Simulation summary

V_O defect in the interface region of a-ZrO2 on a-Al2O3, 0.5 Å into the amorphous Al2O3 from interface 2, at a site bonded to 2 Al + 1 Zr by HISS (remark: one site in one model; shallow levels aren't counted; a nearby site is lower; a lower state of another sort isn't counted; a lower structure may be missing) => stable charge state at the a-ZrO2 VBM 2 e, thermodynamically stable charge state for E_F at the a-ZrO2 CBM 0.00 e